Simulation summary

compound & functional & remark & result \\
\hline
*CH$_2$N → *HCN + *H on t-MoSi$_2$(112) (tetragonal phase, Si-terminated) & harmonic transition-state theory on rev-vdW-DF2 & this method missed its lab check on barriers; the barrier may be too low, as DFT didn't follow the whole path & 200 °C forward rate constant, log10(k/s⁻¹) 1.4; 300 °C forward rate constant, log10(k/s⁻¹) 3.5; 400 °C forward rate constant, log10(k/s⁻¹) 4.9 \\
the reaction (Cp)* → CHCHCHCHCH* on Al/Rh-terminated RhAl(110) & harmonic transition-state theory on r2SCAN+rVV10//rev-vdW-DF2 & the same calculation in rev-vdW-DF2 missed its lab check on barriers & 200 °C forward rate constant, log10(k/s⁻¹) -4.8; 300 °C forward rate constant, log10(k/s⁻¹) -1.7; 400 °C forward rate constant, log10(k/s⁻¹) 0.5; lg(k$_{rev}$/s⁻¹) at 300 °C 6.5 \\